Computed values

Crystal & System & Method & Remark & Result \\
\hline
amorphous InGaZnO4 with a low mass density of 4.75 g cm⁻³ & O atom (neighbours Ga at 1.80 Å (which has 4 O), In at 2.11 Å (5 O), In at 2.13 Å (5 O)), non-defective cell, melt-quench realization 1, spectrum broadened by 1 eV, photon energies calibrated using the experimental ZnO peak & r2SCAN with a full core hole & such values missed their lab check; a learned potential made the glass & O K-edge onset energy (σ = 0.25 Mb) 531.80 eV; O K-edge XAS intensity-weighted average energy (IWAE, 528–548 eV) 538.43 eV; E_peak (O K-edge XAS, peak 1 of 2) 533.4 eV; energy of the 2nd of 2 peaks in the O K-edge XANES 537.7 eV \\
amorphous In-Zn oxide (In:Zn = 1:1) & O atom (of a hydroxyl; neighbours In at 2.19 Å (which has 5 O), In at 2.48 Å (6 O), In at 2.56 Å (6 O); H at 0.969 Å; 0.97 Å from the defect) at interstitial H (charge +1; as a hydroxyl; nearest metals Zn at 2.3 Å, Zn at 2.5 Å, In at 2.6 Å, Zn at 2.9 Å and In at 2.9 Å), 1 eV broadening, energy scale calibrated to ZnO's measured peak & r2SCAN with a full core hole & such values missed their lab check; a learned potential made the glass & O K-edge onset energy (σ = 0.25 Mb) 532.67 eV; O K-edge XAS intensity-weighted average energy (IWAE, 528–548 eV) 538.77 eV; E_peak (O K-edge XAS, peak 1 of 3) 534.9 eV; energy of the 2nd of 3 peaks in the O K-edge XANES 538.5 eV; position of the 3rd of 3 oxygen K-edge X-ray absorption peaks 543.6 eV \\
amorphous In-Ga-Zn oxide (In:Ga:Zn = 4:2:3) & O atom (neighbours Zn at 2.02 Å (which has 5 O), In at 2.09 Å (4 O), In at 2.32 Å (5 O), In at 2.33 Å (5 O); 2.53 Å from the defect) at an O vacancy (charge +2; the missing O was bonded to 1 In, 1 Ga and 1 Zn; nearest metals Zn at 2.1 Å, Ga at 2.4 Å, In at 2.5 Å, In at 3.0 Å and Zn at 3.0 Å), 1 eV broadening, energy scale calibrated to ZnO's measured peak & LAK with a full core hole on r2SCAN geometries & such values missed their lab check; a learned potential made the glass & O K-edge onset energy (σ = 0.25 Mb) 530.56 eV; O K-edge XAS intensity-weighted average energy (IWAE, 528–548 eV) 538.12 eV; E_peak (O K-edge XAS, peak 1 of 4) 533.2 eV; energy of the 2nd of 4 peaks in the O K-edge XANES 537.4 eV; position of the 3rd of 4 oxygen K-edge X-ray absorption peaks 542.4 eV; O K-edge XANES peak energy (peak 4 of 4) 546.2 eV \\
amorphous indium gallium zinc oxide with an atomic ratio of In:Ga:Zn = 1:3:2 & O atom (neighbours Ga at 1.82 Å (which has 4 O), Ga at 1.83 Å (4 O), Zn at 2.11 Å (4 O)), non-defective cell, melt-quench realization 2, spectrum broadened by 1 eV, photon energies calibrated using the experimental ZnO peak & r2SCAN with half a core hole & such values missed their lab check; a learned potential made the glass & O K-edge onset energy (σ = 0.25 Mb) 532.39 eV; O K-edge XAS intensity-weighted average energy (IWAE, 528–548 eV) 539.17 eV; E_peak (O K-edge XAS, peak 1 of 5) 534.7 eV; energy of the 2nd of 5 peaks in the O K-edge XANES 536.6 eV; position of the 3rd of 5 oxygen K-edge X-ray absorption peaks 538.8 eV; O K-edge XANES peak energy (peak 4 of 5) 542.6 eV \\